First-principles data

compound & symmetry & case & method & N(E) within ~0.4 eV of E$_F$ [states/eV per atom] \\
\hline
SnPt2Se6 & P-3m1 & P substituting for Se (site 1 of 3), 1 in 24 & PBE+D3(BJ) & 0.222 \\